Calculated properties

compound  symmetry  case  theory  remark  result
Ga6As2SbP3  Cm, no. 8  -  DFT (PBEsol)  -  energy of mixing from Ga3AsSb2 and Ga3AsP2 in the Cmc21 structure 23.57 meV/atom
ordered Si0.5Ge2.5N4  Pm, no. 6  neutral vacancy on the germanium sublattice (V(Ge)) (site 1 of 5), supercell size: 28 atoms  r2SCAN meta-GGA  doubtful  largest spin moment on one atom 0.644 μB